Crystal	Symmetry	Method	Volume [Å3/atom]
anti-CdI2-type Ti2O	P-3m1	LAK	12.5